DFT results

Task: estimate the HSE06 on r2SCAN geometries result for an O atom (bonded to 1 Ga and 2 Zn; 3.93 Å from the defect) at interstitial H (charge -1; as H on metal; nearest metals Zn at 1.7 Å, Zn at 1.7 Å, Ga at 2.8 Å, Zn at 3.4 Å and Ga at 3.5 Å) in am-InGaZnO4 (remark: such values missed their lab check; a learned potential made the glass; usually not the lowest form at this charge; includes a lasting rearrangement of the glass).
Answer: quadrupole coupling C_Q of ¹⁷O 4.65 MHz

Task: estimate the transition-state theory on r2SCAN+rVV10 result for triethylaluminium adsorbed on a full inhibitor layer of aniline (bound by aniline → C6H6N* + ½ H2; 1.9 per nm²) on bare Ru(0001) (1.57 nm² cell) (remark: not checked against measurements; with estimated vibrations).
Answer: Arrhenius activation energy of molecular desorption (250 °C) 1.93 eV, log10 of the prefactor of molecular desorption in s⁻¹ (250 °C) 19.9, log10 of the rate constant of molecular desorption in s⁻¹ (150 °C) -3.1, log10 of the rate constant of molecular desorption in s⁻¹ (250 °C) 1.3 and log10 of the rate constant of molecular desorption in s⁻¹ (350 °C) 4.2